Calculated properties

Formula & Space group & Theory & Isochoric specific heat at 298 K [J/(g K)] \\
\hline
Fr2VCl6 & I4/mmm & r2SCAN+U+rVV10 & 0.299 \\
trigonal CaMg5As4 & P-3m1 & r2SCAN & 0.500 \\
monoclinic Li4Ca2MgSi2N6 & C2/m & r2SCAN & 0.943 \\
tetragonal BaSr4Te5 & I4/mmm & r2SCAN+rVV10 & 0.217 \\
K2AuAsS4 & P21/m & r2SCAN+rVV10 & 0.383 \\
trigonal barium cobalt niobate & P-3m1 & r2SCAN+U & 0.382 \\
MgSc2SnO6 & R3 & r2SCAN & 0.573 \\
Ag5AuF4 & Cm & r2SCAN & 0.290 \\
orthorhombic YMgScS4 & Imma & r2SCAN & 0.550 \\
monoclinic Pb2PdBr6 & P2_1/c & r2SCAN+rVV10 & 0.219 \\
cubic Cs2LiY(BH4)6 & Fm-3 & r2SCAN & 0.805 \\
orthorhombic indium arsenate & Pnma & r2SCAN & 0.430 \\